Computed values

| Compound | Symmetry | System | Theory | Mean distance to the nearest neighbour [Å] | Distance between the film's outermost nuclei [Å] | Shortest distance between two atoms [Å] |
|---|---|---|---|---|---|---|
| Hf2Zr3N4 | P-3m1 | (10-11) surface, 10.9 Å film | DFT-r2SCAN | 2.191 | 10.24 | 2.026 |